## SbTaS₂Se₂ [P-6m2], uniaxial strain ∥ [11-20]: +0.5%
PBE+D3(BJ) results
mean transverse strain: -0.125 %

## Ag₂InSn [P-6m2], uniaxial strain ∥ [0001]: +0.75%
DFT-PBE results
mean transverse strain: -0.296 %